Calculated properties

Calculations on Ta_Nb in niobium vanadium indium carbide NbVInC (P-3m1, no. 164) (substituted fraction x = 1/8) with DFT (PBEsol) yield an electronic density of states near the Fermi level (within about 0.4 eV) of 0.582 states/eV per atom. With HISS, we obtain for Re_Pd in face-centered cubic Pd (x_Re = 12.5%) an electronic density of states near the Fermi level (within about 0.4 eV) of 0.623 states/eV per atom, a spin polarisation of the electronic states near the Fermi level of 15.31 % and a max. atomic spin moment ms of 2.332 Bohr magnetons. Calculations on neutral V_N (site 2 of 3) in Ga6N3P2As (Pm, no. 6) (24-atom simulation cell) with DFT-LDA yield an electronic density of states near the Fermi level (within about 0.4 eV) of 0.127 states/eV per atom. Calculations on Y3Ag2Al (P-3m1) with DFT (PBEsol) yield an electronic density of states near the Fermi level (within about 0.4 eV) of 0.826 states/eV per atom.